{"compound": "reaction between SiF2(SiH3)2 and H3PO4 in aqueous solution giving SiF2(SiH3)(OP(O)(OH)2) and SiH4", "system": "non-ionized species at 1 mol·L⁻¹ in pure water, solvent not modeled explicitly", "method": "LC-ωPBE-D3(BJ)/SMD//B3LYP-D4", "remark": "checked against only a few measurements", "Gibbs energy of reaction at 25 °C [kJ/mol]": -105.8}